When HfTi3N4 (Cmmm) (+2% biaxial strain in the (001) plane) is calculated with revTPSS, the D(E) averaged from about 0.2 eV below to about 0.2 eV above EF is 0.435 states/eV per atom.